Computed values

Crystal  Space group  System  Functional  Remark  Result  measured
Ti2IrPtSi4  Pm  +0.75% shear strain between [010] and [100]  GGA-PBEsol  -  density of states N(E) averaged over approximately EF ± 0.2 eV 0.448 states/eV per atom; strain energy per atom 0.144 meV/atom; shear stress τ 0.434 GPa  -
MnO  P4₂/mmc  constrained to the CuO lattice  GGA-PBE  -  density of states N(E) averaged over approximately EF ± 0.2 eV 0.555 states/eV per atom; average Fermi velocity 2.809 10⁵ m/s; spin polarization around the Fermi energy 4.61 %; largest atomic spin magnetic moment 2.889 μB  unstrained MnO (Fm-3m): ordered moment = 4.79 μB (for Mn)
SSeTi  P6₃mc  constrained to the MoSSe lattice  PBE+D3(BJ)  -  density of states N(E) averaged over approximately EF ± 0.2 eV 0.401 states/eV per atom  -
AlB2-type NbB2  P6/mmm  -  optB88-vdW  -  density of states N(E) averaged over approximately EF ± 0.2 eV 0.348 states/eV per atom; average Fermi velocity 8.030 10⁵ m/s; direction-averaged Drude plasma frequency 8.375 eV; ħω_p,ab 8.279 eV; ħω_p,c 8.564 eV; ρ0λ averaged over transport directions 6.034 10⁻¹⁶ Ω m²  -
FeNi2  I4/mmm  on the lattice of PtNi2  GGA-PBE  -  density of states N(E) averaged over approximately EF ± 0.2 eV 0.903 states/eV per atom; average Fermi velocity 3.345 10⁵ m/s; spin polarization around the Fermi energy -59.07 %; largest atomic spin magnetic moment 2.809 μB  -
Bi₂Cu₂Zr  P3̄m1  -  LDA  -  density of states N(E) averaged over approximately EF ± 0.2 eV 0.407 states/eV per atom  -
Cr₂Tl  I4/mmm  -  GGA-PBE  -  density of states N(E) averaged over approximately EF ± 0.2 eV 0.969 states/eV per atom; average Fermi velocity 2.901 10⁵ m/s  -
NdAuAl4Ge2  R-3m  -1% biaxial strain in the (10-10) plane  GGA-PBE  doubtful  density of states N(E) averaged over approximately EF ± 0.2 eV 0.606 states/eV per atom  -
Ag₂Sn₂SrZr  R3m  +1.6% equibiaxial strain in (0001)  TPSS  -  density of states N(E) averaged over approximately EF ± 0.2 eV 0.212 states/eV per atom  -
IrCo2  P-3m1  +2.4% uniaxial strain along [0001]  LDA  not the ground state  density of states N(E) averaged over approximately EF ± 0.2 eV 1.420 states/eV per atom; average Fermi velocity 3.037 10⁵ m/s; spin polarization around the Fermi energy -10.67 %; largest atomic spin magnetic moment 1.435 μB; strain energy per atom 9.095 meV/atom; axial stress under uniaxial loading (tensile positive) 10.54 GPa  -
FSbSn  P6̄m2  8 GPa  LDA (VWN)  -  density of states N(E) averaged over approximately EF ± 0.2 eV 0.425 states/eV per atom; average Fermi velocity 7.554 10⁵ m/s  -
antiperovskite Fe₃MnN  -  uniaxially strained by -3% along [110], zero transverse strain  revPBE  -  density of states N(E) averaged over approximately EF ± 0.2 eV 1.528 states/eV per atom; spin polarization around the Fermi energy -13.54 %; largest atomic spin magnetic moment 3.228 μB  -
Ge2SbGaTe5  P3m1  -3% biaxial strain in the (0001) plane  rev-vdW-DF2  doubtful  density of states N(E) averaged over approximately EF ± 0.2 eV 0.359 states/eV per atom; strain energy per atom 12.18 meV/atom  -
Cl₆PRbSn₂  P4/mmm  +2.4% equibiaxial strain in (100), other strain components zero  PBE+D3(BJ)  -  density of states N(E) averaged over approximately EF ± 0.2 eV 1.471 states/eV per atom  -
bct Sn  I4/mmm  -  GGA-PBEsol  -  density of states N(E) averaged over approximately EF ± 0.2 eV 0.530 states/eV per atom; average Fermi velocity 15.51 10⁵ m/s  -
AgAu₂Ni  F4̄3m  10 GPa  r²SCAN  doubtful  density of states N(E) averaged over approximately EF ± 0.2 eV 0.445 states/eV per atom  -